First-principles data

Compound, Space group, Case, Theory, Remark, Result
α-cristobalite SiO2(101) surface with 4.9 single silanol groups per nm², -, "surface O atom (bonded to Si, and to Cu of the adsorbate; 0.4 Å below the adsorbate-free surface's top heavy atom) beside the adsorbed product of the step O-H* + Cu(dmap)2 → O-Cu(dmap)* + Hdmap (dmap = 1-dimethylamino-2-propoxo), adsorption density 0.61 nm⁻²", r2SCAN on r2SCAN+rVV10 geometries, the product may have lower forms, ground-state Bader charge of O -1.46 e; q_Bader(O) with the core hole (hole charge included) -0.84 e
monoclinic HfO2, P21/c, "interstitial W, charge +4, atom: O with 1 W at 2.17 Å, 3 Hf at 2.19 to 2.25 Å and 3 O at 2.41 to 2.63 Å, 2.2 Å from the defect", r2SCAN, the ground state's spin is unsure, ground-state Bader charge of O -1.31 e; O Bader charge variation ΔQ with respect to the perfect lattice 0.04 e
monoclinic zirconium(IV) oxide, "P21/c, No. 14", "Si-Si pair (Si_Zr–Si_Zr), in the q = 0 charge state", r2SCAN, -, q_Bader(O) for one atom 0.8 Å from the defect center -1.58 e; q_Bader(O) for one atom 1.9 Å from the defect center -1.49 e; q_Bader(O) for one atom 2.1 Å from the defect center -1.46 e; q_Bader(O) for one atom 2.4 Å from the defect center -1.46 e; q_Bader(O) for one atom 2.5 Å from the defect center -1.50 e; q_Bader(O) for one atom 2.6 Å from the defect center -1.43 e
alpha-aluminum(III) oxide, -, "Cl-Ga pair (Cl_O–Ga_Al), in the q = +1 charge state", r2SCAN, -, average Bader charge of 4 O atoms 2.1 Å from the defect center -1.58 e; average Bader charge of 2 Al atoms 2.4 Å from the defect center 2.50 e; q_Bader(O) for one atom 2.8 Å from the defect center -1.67 e; q_Bader(O) for one atom 2.9 Å from the defect center -1.55 e; q_Bader(Al) for one atom 3.0 Å from the defect center 2.50 e; average Bader charge of 2 O atoms 3.3 Å from the defect center -1.67 e
β-gallium sesquioxide, "C2/m, No. 12", "Al-In pair (Al_Ga–In_Ga), charge state 0, at the Ga site coordinated by 6 O at 1.94–2.07 Å", r2SCAN, -, q_Bader(O) for one atom 1.3 Å from the defect center -1.39 e; q_Bader(O) for one atom 1.4 Å from the defect center -1.38 e; q_Bader(O) for one atom 2.4 Å from the defect center -1.39 e; q_Bader(O) for one atom 2.5 Å from the defect center -1.39 e; average Bader charge of 2 O atoms 2.6 Å from the defect center -1.31 e; q_Bader(Ga) for one atom 2.7 Å from the defect center 1.99 e
MgO (magnesium monoxide), -, "Ga-H pair (Ga_Mg–H_i), in the q = -2 charge state", r2SCAN, -, average Bader charge of 3 O atoms 2.1 Å from the defect center -1.62 e; average Bader charge of 3 Mg atoms 2.2 Å from the defect center 1.68 e; q_Bader(O) for one atom 2.9 Å from the defect center -1.66 e; average Bader charge of 3 O atoms 3.0 Å from the defect center -1.65 e; average Bader charge of 4 Mg atoms 3.1 Å from the defect center 1.67 e; q_Bader(Mg) for one atom 4.9 Å from the defect center 1.66 e
ordered Hf0.5Zr0.5O2, "Pc, No. 7", "Sc-Ta pair (Sc_Hf–Ta_Hf), polar orthorhombic phase, Hf and Zr in alternate (001) planes, charge 0, atom: O with 1 Ta at 2.00 Å, 2 Zr at 2.12 to 2.25 Å and 1 Sc at 2.42 Å, 2.0 Å from the defect", r2SCAN, -, ground-state Bader charge of O -1.28 e; O Bader charge variation ΔQ with respect to the perfect lattice 0.06 e
rutile germanium(IV) oxide, "P42/mnm, No. 136", "Co replacing Ge, in the q = -1 charge state", r2SCAN, -, average Bader charge of 6 O atoms 1.9 Å from the defect center -1.21 e; average Bader charge of 2 Ge atoms 2.8 Å from the defect center 2.58 e; average Bader charge of 4 O atoms 3.4 Å from the defect center -1.29 e; average Bader charge of 3 Ge atoms 3.4 Å from the defect center 2.58 e